Calculated properties

Compound & Symmetry & Case & Theory & Remark & Workfunction [eV] \\
\hline
Cu$_2$HfPd$_5$ & I4/mmm & (100) face, thickness t = 8.0 Å & HSE06 & - & 4.41 \\
Al$_5$Co$_6$Ti & Cmmm & (010) face, thickness t = 12.0 Å & HSE12 & - & 4.82 \\
TiRhCoSn & F-43m & (110) surface, 6.5 Å film & r²SCAN & not the ground state; doubtful & 4.42 \\
AgAl$_2$SiSr & Imm2 & (100) face, thickness t = 4.2 Å & HSE06 & - & 3.46 \\